Relaxed structures from a DFT study of these cases:
- an O vacancy with added H near the interface of monoclinic HfO2(001) on amorphous SiO2
- an O vacancy near the interface of monoclinic HfO2(001) on amorphous SiO2

They can include metastable forms and reference structures, such as a clean host or a free molecule. Learned potentials proposed many of the starting structures, and made any amorphous part.

A periodic cell (HHf50O177Si39, charge -1), relaxed in r2SCAN:
267
Lattice="11.4649 0 0 0.1224 11.5557 0 0 0 26.6217" pbc="T T T"
O 0.527 4.09 0.046
O 10.488 1.846 0.097
O 2.868 8.653 0.085
O 7.923 8.839 0.106
O 3.445 11.331 0.077
O 1.158 6.74 0.182
O 6.15 4.176 0.3
O 2.772 2.307 0.508
O 9.639 5.309 0.517
O 0.577 9.323 0.507
O 7.444 0.256 0.625
Hf 5.667 11.415 0.703
O 5.437 7.019 0.78
Hf 3.523 6.789 0.964
Hf 9.983 9.033 0.972
Hf 0.772 2.246 1.224
Hf 7.755 4.506 1.243
Hf 9.114 0.806 1.403
Hf 4.727 3.206 1.394
Hf 2.405 10.114 1.547
Hf 0.13 5.592 1.577
O 3.604 4.902 1.741
Hf 6.815 7.993 1.688
O 1.185 0.328 1.761
O 8.305 2.703 1.798
O 5.851 9.734 1.884
O 10.623 7.363 1.976
O 5.473 1.46 2.36
O 10.124 10.707 2.386
O 0.916 3.787 2.541
O 7.747 6.178 2.458
O 3.295 8.371 2.556
O 10.809 1.763 2.733
O 8.614 8.687 2.71
O 6.294 4.041 2.826
O 1.692 6.294 2.782
O 3.864 10.989 2.76
O 3.561 2.88 3.245
O 10.33 5.132 3.219
O 8.144 0.586 3.283
O 1.253 9.758 3.263
O 5.909 7.601 3.526
Hf 0.216 0.025 3.656
Hf 7.136 2.316 3.702
Hf 2.616 4.639 3.702
Hf 9.496 6.985 3.694
Hf 4.836 9.369 3.752
Hf 3.97 1.07 4.043
Hf 1.778 7.943 4.119
Hf 8.666 10.328 4.09
Hf 10.855 3.369 4.167
Hf 6.318 5.695 4.199
O 1.934 0.817 4.39
O 6.654 10.063 4.437
O 8.849 3.062 4.498
O 4.324 5.422 4.468
O 11.223 7.588 4.53
O 5.868 1.337 5.035
O 10.55 10.571 5.032
O 1.314 3.653 5.099
O 8.23 5.958 5.104
O 3.644 8.269 5.143
O 11.148 1.489 5.329
O 8.945 8.412 5.349
O 4.374 10.748 5.333
O 6.601 3.806 5.392
O 2.053 6.094 5.378
O 3.592 2.038 5.925
O 1.355 8.981 5.897
O 8.28 11.305 5.923
O 10.492 4.389 5.957
O 5.974 6.574 6.127
Hf 1.583 1.766 6.305
Hf 10.856 8.633 6.332
Hf 6.279 10.982 6.296
Hf 8.478 4.063 6.367
Hf 3.91 6.351 6.393
Hf 9.912 0.429 6.716
Hf 7.732 7.392 6.737
Hf 3.085 9.677 6.727
Hf 5.301 2.783 6.752
Hf 0.785 5.07 6.803
O 2.119 11.464 7.009
O 8.977 2.242 7.124
O 4.348 4.541 7.127
O 6.671 9.124 7.077
O 11.284 6.861 7.191
O 10.879 10.274 7.633
O 6.2 1.043 7.665
O 1.626 3.354 7.722
O 4.029 7.974 7.74
O 8.526 5.676 7.761
O 0.086 1.286 7.947
O 4.741 10.569 7.921
O 7.015 3.589 7.993
O 2.422 5.946 7.987
O 9.323 8.21 8
O 8.828 0.08 8.511
O 2.009 9.344 8.468
O 4.312 2.484 8.591
O 11.134 4.727 8.613
Hf 7.909 1.857 8.915
O 6.845 7.178 8.881
Hf 1.092 11.129 8.88
Hf 5.542 8.937 8.953
Hf 3.32 4.253 9.093
Hf 10.226 6.529 9.06
Hf 4.705 0.646 9.315
Hf 0.146 2.909 9.391
Hf 2.497 7.569 9.437
H 7.473 7.702 9.426
Hf 9.392 9.834 9.355
Hf 7.115 5.108 9.498
O 2.711 0.281 9.65
O 5.127 5.061 9.734
O 7.373 9.538 9.682
O 9.62 2.426 9.877
O 0.471 7.204 9.851
O 11.255 10.135 10.191
O 6.618 0.827 10.265
O 1.988 3.134 10.315
O 4.391 7.883 10.342
O 0.455 0.975 10.549
O 7.316 3.272 10.547
O 8.986 5.411 10.451
O 5.145 10.307 10.514
O 2.658 5.823 10.56
O 9.63 7.936 10.678
O 4.338 1.611 11.111
O 2.075 8.868 11.09
O 8.965 10.912 11.139
O 11.253 3.856 11.252
Hf 2.313 1.184 11.548
Hf 9.242 3.624 11.622
Hf 4.623 5.665 11.628
Hf 7.055 10.411 11.603
Hf 0.113 8.235 11.693
Hf 6.158 2.141 11.849
Hf 10.757 11.509 11.832
Hf 3.844 9.401 11.886
Hf 1.695 4.568 11.981
O 7.438 8.632 12.251
Hf 8.407 6.951 12.358
O 3.058 11.119 12.351
O 1.432 6.956 12.633
O 5.107 3.776 12.659
O 10.994 9.807 12.715
O 9.675 1.593 12.825
O 7.241 0.596 12.91
O 2.573 2.795 12.883
O 0.714 0.619 13.138
O 7.654 3.004 13.066
O 10.469 6.991 13.091
O 3.962 7.755 13.066
O 5.49 10.428 13.101
O 9.394 4.844 13.17
O 3.24 5.387 13.306
Si 4.015 2.983 13.591
O 0.563 4.739 13.635
Si 2.698 6.895 13.621
O 4.803 1.49 13.663
Si 8.286 1.638 13.666
Si 10.678 5.53 13.905
O 8.076 6.917 14.338
O 1.6 9.797 14.289
Si 5.177 11.497 14.269
Si 0.855 11.271 14.464
O 3.84 3.419 15.096
O 2.281 7.37 15.131
O 3.961 10.907 15.122
O 10.807 11.036 15.064
O 8.215 1.615 15.294
O 6.16 0.157 15.426
O 10.511 5.425 15.527
O 8.938 9.131 15.518
Si 1.584 8.767 15.556
O 1.569 0.406 15.695
Si 8.235 7.662 15.735
O 11.486 8.626 15.937
Si 10.335 9.779 15.982
Si 6.895 1.328 16.242
Si 2.91 11.077 16.317
O 5.996 2.683 16.428
O 6.779 7.844 16.399
Si 4.606 3.537 16.492
O 2.382 9.584 16.731
O 4.787 5.122 16.752
O 9.056 6.909 16.949
Si 10.299 5.884 17.052
O 10.204 10.329 17.485
O 3.438 0.297 17.57
O 3.558 2.962 17.572
O 0.167 6.619 17.61
O 4.581 7.683 17.638
O 7.209 0.756 17.728
Si 6.09 8.295 17.767
Si 4.212 6.118 17.898
O 6.315 9.882 17.882
O 2.633 5.963 18.111
O 10.047 4.708 18.198
Si 3.091 1.66 18.382
O 1.51 1.671 18.688
Si 7.036 11.053 18.732
Si 1.234 6.371 18.784
Si 10.068 10.565 19.06
O 4.986 5.632 19.235
O 6.665 7.669 19.167
O 8.474 10.652 19.392
O 10.741 0.356 19.459
O 3.972 1.691 19.721
Si 10.726 4.387 19.666
O 0.673 5.182 19.73
O 1.409 7.71 19.659
Si 0.388 1.459 19.84
O 10.784 9.355 19.877
O 5.957 11.351 19.901
O 11.025 2.832 19.957
Si 6.145 6.41 20.035
O 7.386 5.432 20.314
Si 0.76 8.917 20.486
O 1.834 10.143 20.458
Si 4.832 0.764 20.711
O 9.803 4.856 20.919
O 1.19 1.017 21.204
O 5.854 1.705 21.523
Si 8.337 5.011 21.549
O 5.465 6.812 21.463
Si 2.201 11.253 21.598
O 3.811 11.541 21.597
O 5.221 4.186 21.98
O 0.555 8.491 22.042
O 7.756 3.596 22.156
Si 6.254 3 22.379
Si 5.033 5.695 22.554
O 8.297 6.199 22.68
O 1.7 10.626 23.03
O 3.543 5.834 23.101
Si 0.733 9.343 23.404
O 6.004 5.829 23.842
O 6.065 2.485 23.911
O 10.754 9.816 23.932
Si 7.391 6.612 23.982
O 7.099 8.173 24.25
O 10.118 0.706 24.321
O 11.232 2.99 24.408
O 1.707 4.685 24.358
O 8.262 10.417 24.494
O 3.529 1.447 24.585
Si 3.217 5.189 24.563
O 1.324 8.416 24.588
O 10.706 5.509 24.747
Si 9.792 10.77 24.794
Si 4.808 2.443 24.908
O 4.143 3.904 24.93
Si 0.327 4.365 25.059
Si 11.086 1.615 25.2
O 8.141 6.03 25.299
Si 7.255 9.42 25.298
O 1.122 1.07 25.651
O 3.447 6.24 25.708
O 5.927 10.209 25.72
Si 9.683 6.227 25.77
Si 2.753 1.103 25.973
O 10.128 7.741 25.985
Si 1.368 8.229 26.188
O 5.213 1.841 26.375
O 9.964 10.772 26.408

A periodic cell (HHf50O177Si39, charge +3), relaxed in HSE06:
267
Lattice="11.4649 0 0 0.1224 11.5557 0 0 0 26.6217" pbc="T T T"
O 0.532 4.082 0.038
O 10.485 1.837 0.092
O 2.891 8.646 0.076
O 7.952 8.848 0.111
O 3.444 11.324 0.098
O 1.207 6.739 0.222
O 6.125 4.15 0.301
O 2.782 2.297 0.511
O 9.637 5.29 0.537
O 0.598 9.302 0.496
O 7.449 0.27 0.603
Hf 5.688 11.4 0.623
O 5.494 7.025 0.714
Hf 3.585 6.787 0.873
Hf 10.008 9.013 0.948
Hf 0.779 2.234 1.189
Hf 7.737 4.496 1.22
Hf 9.12 0.789 1.374
Hf 4.696 3.193 1.357
Hf 2.397 10.094 1.529
Hf 0.128 5.589 1.557
Hf 6.828 8.009 1.659
O 1.186 0.312 1.784
O 8.286 2.689 1.809
O 3.61 4.931 1.771
O 5.852 9.746 1.9
O 10.634 7.358 2.02
O 5.457 1.468 2.367
O 10.117 10.698 2.405
O 0.901 3.775 2.532
O 7.74 6.172 2.464
O 3.268 8.352 2.566
O 10.814 1.749 2.728
O 8.613 8.667 2.739
O 6.292 4.038 2.815
O 3.831 10.957 2.798
O 1.628 6.26 2.868
O 3.514 2.848 3.213
O 10.315 5.11 3.228
O 8.113 0.544 3.27
O 1.226 9.728 3.264
O 5.853 7.567 3.465
Hf 7.118 2.283 3.634
Hf 0.323 11.545 3.619
Hf 2.619 4.621 3.668
Hf 9.494 6.957 3.688
Hf 4.818 9.339 3.722
Hf 3.955 1.053 4
Hf 10.859 3.351 4.111
Hf 6.307 5.697 4.144
Hf 1.753 7.932 4.106
Hf 8.65 10.305 4.077
O 1.921 0.782 4.425
O 8.85 3.023 4.495
O 4.315 5.37 4.523
O 6.647 9.979 4.505
O 11.213 7.551 4.594
O 5.84 1.304 5.036
O 1.287 3.632 5.107
O 8.198 5.918 5.125
O 10.524 10.535 5.055
O 3.624 8.243 5.171
O 11.13 1.448 5.334
O 6.585 3.771 5.362
O 2.057 6.072 5.449
O 8.943 8.371 5.422
O 4.365 10.712 5.356
O 3.572 2.075 5.894
O 10.493 4.386 5.946
O 1.348 8.985 5.922
O 8.265 11.317 5.924
O 5.955 6.649 6.047
Hf 1.577 1.737 6.248
Hf 8.49 4.04 6.261
Hf 10.853 8.629 6.324
Hf 6.271 10.96 6.276
Hf 3.928 6.372 6.359
Hf 9.9 0.396 6.674
Hf 5.294 2.756 6.665
Hf 3.091 9.665 6.725
Hf 0.764 5.06 6.757
Hf 7.694 7.352 6.785
O 8.97 2.212 7.136
O 2.123 11.454 7.065
O 4.421 4.581 7.22
O 6.782 9.16 7.229
O 11.29 6.855 7.273
O 6.176 1.069 7.66
O 1.648 3.381 7.737
O 10.843 10.28 7.664
O 8.568 5.638 7.775
O 3.99 7.973 7.796
O 0.081 1.296 7.946
O 7.014 3.596 7.917
O 4.778 10.514 7.929
O 2.435 5.927 8.069
O 9.331 8.169 8.136
O 4.256 2.457 8.529
O 1.975 9.301 8.513
O 8.746 0.018 8.557
O 11.097 4.693 8.626
O 6.617 6.988 8.71
Hf 7.897 1.839 8.825
Hf 5.642 8.784 8.943
Hf 1.038 11.107 8.858
Hf 3.313 4.221 8.967
Hf 10.251 6.495 9.039
Hf 4.615 0.612 9.234
Hf 0.162 2.879 9.349
Hf 7.075 5.111 9.256
Hf 2.463 7.573 9.427
Hf 9.324 9.809 9.4
O 2.661 0.253 9.675
O 9.618 2.428 9.859
O 0.492 7.142 9.94
O 5.177 4.925 10.02
O 7.362 9.343 10.014
O 6.542 0.801 10.246
O 11.181 10.122 10.224
O 1.994 3.166 10.319
O 4.379 7.732 10.435
O 0.42 0.979 10.545
O 7.319 3.244 10.454
O 5.071 10.252 10.479
O 8.71 5.434 10.556
O 2.813 5.577 10.645
O 9.682 7.858 10.919
O 4.309 1.639 11.043
O 2.083 8.879 11.12
O 11.21 3.923 11.234
O 8.903 10.879 11.241
Hf 6.926 10.747 11.445
Hf 2.292 1.191 11.527
Hf 9.215 3.541 11.546
Hf 4.568 5.956 11.7
Hf 6.066 2.32 11.775
Hf 0.162 8.271 11.756
Hf 3.818 9.465 11.913
Hf 10.727 11.517 11.859
Hf 1.548 4.548 12.026
O 6.551 6.557 12.238
Hf 8.745 6.75 12.387
O 3.127 11.178 12.391
O 4.958 3.853 12.578
O 1.454 6.851 12.559
O 10.972 9.822 12.738
O 7.153 0.802 12.822
O 9.594 1.688 12.77
O 2.529 2.857 12.835
O 7.617 3.172 12.994
O 3.94 7.73 13.049
O 0.72 0.619 13.084
O 9.425 4.939 13.104
O 5.612 10.428 13.053
H 6.479 6.846 13.171
O 3.248 5.408 13.287
O 10.588 6.999 13.321
O 4.757 1.532 13.598
Si 8.207 1.794 13.641
Si 3.958 3.014 13.6
Si 2.655 6.887 13.642
O 0.543 4.673 13.7
Si 10.697 5.485 14.043
O 8.079 7.33 14.177
O 1.603 9.798 14.241
Si 5.22 11.54 14.222
Si 0.903 11.298 14.445
O 4.038 10.871 15.049
O 3.793 3.443 15.09
O 2.206 7.392 15.097
O 10.868 11.126 15.058
O 8.167 1.761 15.246
O 6.213 0.234 15.334
O 1.688 0.439 15.594
O 10.42 5.248 15.593
Si 1.581 8.823 15.564
O 8.967 9.316 15.589
Si 8.276 7.847 15.716
O 11.502 8.741 15.986
Si 10.382 9.926 16.056
Si 6.875 1.396 16.238
Si 3.001 11.105 16.267
O 5.94 2.718 16.395
O 6.813 7.893 16.359
Si 4.551 3.568 16.511
O 4.736 5.152 16.714
O 2.453 9.622 16.672
O 9.125 6.976 16.798
Si 10.284 5.885 17.089
O 3.516 0.352 17.488
O 0.207 6.586 17.516
O 10.294 10.508 17.528
O 3.507 2.984 17.571
O 4.623 7.699 17.598
O 7.191 0.784 17.686
Si 6.123 8.312 17.759
O 6.352 9.897 17.849
Si 4.23 6.149 17.902
O 2.655 6.028 18.126
O 9.995 4.793 18.27
Si 3.094 1.655 18.381
O 1.521 1.575 18.683
Si 7.034 11.082 18.717
Si 1.235 6.428 18.759
O 6.711 7.664 19.13
Si 10.075 10.658 19.118
O 5.051 5.635 19.188
O 8.472 10.708 19.365
O 10.709 0.438 19.578
O 1.363 7.802 19.569
O 3.988 1.688 19.699
Si 10.746 4.441 19.711
O 0.661 5.282 19.731
Si 0.422 1.491 19.882
O 11.129 2.902 19.929
O 10.763 9.415 19.892
O 5.944 11.357 19.863
Si 6.193 6.411 20.02
O 7.434 5.448 20.321
Si 0.746 8.967 20.478
O 1.819 10.188 20.46
Si 4.838 0.763 20.703
O 9.834 4.847 20.978
O 1.23 1.06 21.239
O 5.479 6.803 21.429
O 5.873 1.696 21.501
Si 8.355 4.998 21.571
Si 2.214 11.272 21.612
O 3.825 11.547 21.593
O 5.251 4.18 21.958
O 0.567 8.5 22.024
O 7.771 3.58 22.154
Si 6.27 2.987 22.358
Si 5.045 5.687 22.518
O 8.31 6.169 22.713
O 1.715 10.622 23.036
O 3.548 5.798 23.055
Si 0.758 9.332 23.393
O 5.988 5.837 23.827
O 6.056 2.466 23.89
Si 7.388 6.583 23.989
O 10.788 9.79 23.965
O 10.139 0.686 24.322
O 1.698 4.693 24.342
O 7.133 8.148 24.259
O 11.243 2.976 24.402
Si 3.219 5.16 24.508
O 8.287 10.404 24.494
O 3.524 1.413 24.578
O 1.344 8.392 24.579
O 10.694 5.484 24.759
Si 9.816 10.754 24.789
Si 4.8 2.419 24.873
O 4.12 3.87 24.923
Si 0.33 4.353 25.043
Si 11.09 1.608 25.191
O 8.122 6.005 25.329
Si 7.288 9.397 25.277
O 1.124 1.087 25.699
O 3.462 6.207 25.664
O 5.951 10.171 25.709
Si 9.669 6.19 25.773
Si 2.765 1.093 25.97
O 10.141 7.691 26.028
Si 1.393 8.21 26.17
O 5.197 1.817 26.356
O 9.972 10.762 26.418

A periodic cell (HHf50O177Si39, charge +2, net moment 1 μB), relaxed in HSE06:
267
Lattice="11.4649 0 0 0.1224 11.5557 0 0 0 26.6217" pbc="T T T"
O 0.53 4.078 0.045
O 10.498 1.829 0.095
O 2.887 8.642 0.078
O 7.949 8.845 0.106
O 3.453 11.322 0.092
O 1.194 6.736 0.215
O 6.141 4.149 0.303
O 2.787 2.296 0.51
O 9.648 5.291 0.539
O 0.599 9.306 0.497
O 7.457 0.26 0.619
Hf 5.692 11.401 0.649
O 5.478 7.015 0.743
Hf 3.568 6.787 0.915
Hf 10.008 9.017 0.956
Hf 0.787 2.235 1.201
Hf 7.749 4.496 1.228
Hf 9.127 0.794 1.388
Hf 4.714 3.193 1.373
Hf 2.407 10.097 1.534
Hf 0.136 5.589 1.57
Hf 6.831 8.002 1.664
O 1.196 0.314 1.777
O 8.302 2.692 1.808
O 3.616 4.916 1.765
O 5.851 9.734 1.887
O 10.639 7.359 2.009
O 5.471 1.462 2.369
O 10.129 10.699 2.398
O 0.913 3.778 2.536
O 7.75 6.172 2.461
O 3.284 8.357 2.563
O 10.826 1.752 2.73
O 8.621 8.674 2.72
O 6.303 4.034 2.819
O 1.661 6.269 2.844
O 3.849 10.963 2.788
O 3.535 2.852 3.22
O 10.332 5.12 3.231
O 8.144 0.562 3.282
O 1.245 9.735 3.263
O 5.887 7.58 3.486
Hf 0.339 11.554 3.629
Hf 7.138 2.292 3.658
Hf 2.628 4.622 3.677
Hf 9.501 6.969 3.689
Hf 4.835 9.347 3.729
Hf 3.97 1.055 4.01
Hf 10.867 3.356 4.128
Hf 1.771 7.936 4.113
Hf 8.666 10.307 4.08
Hf 6.319 5.694 4.155
O 1.935 0.791 4.414
O 8.861 3.04 4.497
O 4.324 5.388 4.496
O 6.657 10.029 4.462
O 11.228 7.564 4.574
O 5.858 1.313 5.036
O 10.544 10.551 5.047
O 1.306 3.641 5.104
O 8.217 5.931 5.117
O 3.644 8.248 5.162
O 11.151 1.47 5.333
O 6.603 3.774 5.373
O 2.07 6.079 5.433
O 8.952 8.385 5.376
O 4.379 10.72 5.351
O 3.59 2.062 5.894
O 1.367 8.987 5.916
O 8.284 11.3 5.932
O 10.506 4.39 5.951
O 5.966 6.597 6.057
Hf 1.594 1.747 6.259
Hf 8.496 4.05 6.296
Hf 10.859 8.645 6.312
Hf 6.286 10.963 6.277
Hf 3.939 6.362 6.363
Hf 9.908 0.432 6.686
Hf 5.313 2.746 6.685
Hf 3.111 9.666 6.725
Hf 0.78 5.067 6.763
Hf 7.709 7.354 6.768
O 2.141 11.459 7.046
O 8.967 2.238 7.133
O 6.719 9.12 7.112
O 4.385 4.542 7.169
O 11.321 6.867 7.24
O 10.875 10.296 7.648
O 6.206 1.056 7.661
O 1.652 3.376 7.727
O 8.579 5.644 7.773
O 4.003 7.97 7.774
O 0.102 1.312 7.95
O 4.791 10.521 7.941
O 7.011 3.61 7.959
O 9.361 8.2 8.039
O 2.46 5.92 8.061
O 8.838 0.1 8.533
O 4.279 2.433 8.537
O 2.007 9.315 8.504
O 11.124 4.717 8.621
O 6.667 7.024 8.7
Hf 7.897 1.861 8.88
Hf 5.679 8.804 8.928
Hf 1.093 11.134 8.855
Hf 3.319 4.194 8.958
Hf 10.263 6.529 9.011
Hf 4.704 0.596 9.277
Hf 7.069 5.153 9.312
Hf 9.393 9.86 9.33
Hf 0.145 2.903 9.365
Hf 2.501 7.581 9.41
O 2.706 0.259 9.676
O 7.412 9.532 9.727
O 9.608 2.486 9.872
O 5.109 4.938 9.907
O 0.543 7.128 9.909
O 11.27 10.14 10.207
O 6.585 0.832 10.262
O 1.984 3.193 10.326
O 4.428 7.708 10.411
O 0.451 1.011 10.549
O 7.317 3.311 10.522
O 8.776 5.532 10.511
O 5.159 10.205 10.528
O 2.804 5.584 10.669
O 9.751 7.928 10.729
O 4.308 1.641 11.059
O 2.14 8.841 11.106
O 8.974 10.907 11.162
O 11.193 3.931 11.252
Hf 2.318 1.202 11.524
Hf 9.177 3.603 11.595
Hf 4.554 5.927 11.64
Hf 7.081 10.391 11.611
Hf 0.199 8.307 11.688
Hf 6.113 2.184 11.786
Hf 10.758 11.537 11.832
Hf 3.88 9.467 11.922
Hf 1.511 4.562 12.052
Hf 8.626 7.012 12.188
O 7.482 8.583 12.299
O 3.048 11.14 12.349
O 4.996 3.882 12.497
O 1.421 6.895 12.617
O 11.023 9.837 12.71
O 9.622 1.685 12.769
O 7.213 0.661 12.866
O 2.535 2.884 12.854
O 7.6 3.074 13.043
O 3.982 7.675 13.004
O 0.693 0.637 13.146
O 9.279 5.014 13.079
O 5.491 10.48 13.105
O 10.438 7.102 13.226
O 3.221 5.384 13.285
Si 3.996 3.096 13.549
O 4.795 1.596 13.581
Si 8.238 1.699 13.643
Si 2.679 6.885 13.629
O 0.413 4.771 13.669
Si 10.546 5.584 13.962
Si 5.054 0.05 14.24
O 1.605 9.807 14.278
O 8.017 6.82 14.51
Si 0.837 11.273 14.471
H 7.64 5.948 14.67
O 3.898 3.51 15.059
O 2.309 7.409 15.107
O 10.792 11.01 15.057
O 3.932 11.068 15.066
O 8.21 1.687 15.26
O 6.155 0.265 15.383
O 10.301 5.368 15.546
O 9.023 9.026 15.457
Si 1.637 8.814 15.576
O 1.521 0.408 15.709
Si 8.269 7.683 15.927
O 0.097 8.661 16.015
Si 10.364 9.763 16.006
Si 6.901 1.404 16.24
Si 2.921 11.155 16.31
O 6.024 2.771 16.405
Si 4.622 3.603 16.492
O 6.807 7.872 16.504
O 4.798 5.187 16.747
O 2.49 9.624 16.692
Si 10.291 5.804 17.114
O 9.094 6.904 17.076
O 3.568 3.003 17.535
O 0.236 6.463 17.512
O 10.098 10.28 17.484
O 3.436 0.371 17.555
O 7.207 0.806 17.702
O 4.593 7.722 17.679
Si 4.246 6.151 17.942
Si 6.08 8.356 17.863
O 6.337 9.935 17.883
O 10.024 4.658 18.248
O 2.677 5.976 18.167
Si 3.094 1.726 18.39
O 1.518 1.745 18.687
Si 7.036 11.123 18.739
Si 1.237 6.327 18.778
Si 10.049 10.592 19.063
O 5.066 5.652 19.231
O 6.663 7.742 19.246
O 10.778 0.367 19.346
O 8.467 10.742 19.407
O 1.294 7.701 19.596
O 3.977 1.751 19.718
Si 10.729 4.356 19.721
O 0.675 5.149 19.723
Si 0.397 1.456 19.826
O 10.747 9.392 19.894
O 5.936 11.409 19.871
O 11.014 2.806 20.004
Si 6.18 6.443 20.085
O 7.435 5.488 20.345
O 1.828 10.093 20.441
Si 0.718 8.904 20.481
Si 4.812 0.795 20.709
O 9.825 4.854 20.962
O 1.176 0.964 21.174
O 5.835 1.705 21.543
O 5.463 6.819 21.491
Si 8.355 5.007 21.583
Si 2.195 11.209 21.573
O 3.794 11.536 21.551
O 5.248 4.194 21.981
O 0.532 8.462 22.031
O 7.765 3.583 22.145
Si 6.264 2.998 22.382
Si 5.039 5.69 22.569
O 8.314 6.166 22.734
O 1.708 10.582 23.006
O 3.541 5.805 23.092
Si 0.741 9.308 23.393
O 6.074 2.489 23.916
O 5.997 5.827 23.863
Si 7.392 6.588 24.012
O 10.777 9.787 23.952
O 10.147 0.682 24.32
O 7.126 8.153 24.261
O 11.238 2.973 24.408
O 1.696 4.681 24.353
Si 3.21 5.16 24.545
O 8.285 10.406 24.489
O 3.541 1.417 24.583
O 1.336 8.385 24.581
O 10.693 5.482 24.76
Si 9.813 10.753 24.789
Si 4.811 2.425 24.895
O 4.123 3.874 24.935
Si 0.324 4.348 25.054
Si 11.098 1.601 25.195
O 8.129 6.014 25.346
Si 7.285 9.406 25.284
O 1.135 1.08 25.681
O 3.452 6.207 25.694
O 5.952 10.187 25.71
Si 9.68 6.197 25.784
Si 2.772 1.092 25.972
O 10.145 7.701 26.018
Si 1.389 8.21 26.178
O 5.208 1.82 26.369
O 9.975 10.759 26.412
